DFT (r2SCAN) predicts that Cd2TeSe (P-4m2) has an average volume per atom of 31.9 A^3/atom.